| Compound | Symmetry | System | Method | Remark | Result |
|---|---|---|---|---|---|
| MgO2 | Pa-3, cubic | substitutional Na impurity at the Mg site, 1 in every 16 substituted | rev-vdW-DF2 | doubtful: it includes the strain energy of another functional's geometry | ΔE_sub 4.15 eV |
| NbAl2 | P2/m, monoclinic | - | DFT-PBEsol | - | density of states within about 0.4 eV of the Fermi energy 0.423 states/eV per atom |